Simulation summary

tetragonal BaPdAlSi2 (I-4m2), rubidium substituting for barium, 1/5 substitution
functional: TM
remark: doubtful: it includes the strain energy of another functional's geometry
substitution energy: 2.3 eV

monoclinic Y3RhPd2InSn2 (Cm), neutral palladium-on-yttrium antisite defect (site 1 of 2), 27-atom host supercell, chemical potentials taken from the elemental phases
functional: HSE
remark: doubtful: it includes the strain energy of another functional's geometry
formation energy: 2.3 eV

tetragonal Na2H4AlO4Cl (P4/nmm), neutral aluminum vacancy, supercell of 48 atoms
functional: r²SCAN
remark: doubtful: the cell isn't fully relaxed
net spin moment of the cell: 1 μB
largest spin moment on one atom: 0.353 μB

trigonal TaWMo2C4 (P3m1), phosphorus substituting for carbon (next to 3 Ta and 3 W), 1/16 substitution
functional: MS-B86bl
remark: doubtful: it includes the strain energy of another functional's geometry
substitution energy: 0.5 eV

monoclinic SrTiP2O8 (C2/c), chlorine substituting for oxygen (site 4 of 4), x_Cl = 6.25%
functional: AM05
net spin moment of the cell: 1 μB
largest spin moment on one atom: 0.658 μB

monoclinic Sc3SbSe2(010) slab (C2/c), film thickness 5.9 Å
functional: r²SCAN
work function: 3.8 eV

tetragonal BaGaSbF (P4/nmm)
functional: GGA-PBEsol
density of states within about 0.2 eV of the Fermi level: 0.187 states/eV per atom
elastic constant C11: 40.96 GPa
elastic constant C12: 77.80 GPa
elastic constant C13: 30.13 GPa
elastic constant C33: 43.71 GPa
elastic constant C44: 22.11 GPa

Ta5Nb2Co6 (R-3m)
functional: HSE03
density of states within about 0.4 eV of the Fermi level: 0.751 states/eV per atom

tetragonal Ag9Zn2Ga (P4/mmm), neutral zinc-on-silver antisite defect (site 4 of 4), 24-atom host supercell, chemical potentials taken from the elemental phases
functional: LDA
remark: doubtful: it includes the strain energy of another functional's geometry
formation energy: 0.1 eV

trigonal niobium monosulfide (P3m1), lead substituting for niobium, 1/18 substitution
functional: r2SCAN+SOC
density of states within about 0.4 eV of the Fermi level: 0.604 states/eV per atom

trigonal HgZn2S2Se (P3m1)
functional: r2SCAN+SOC
theoretical smallest direct gap: 0.949 eV

tetragonal VRuMo2O10 (P4), neutral molybdenum vacancy, 28-atom host supercell, chemical potentials taken from the elemental phases
functional: r2SCAN+rVV10
formation energy: 8.7 eV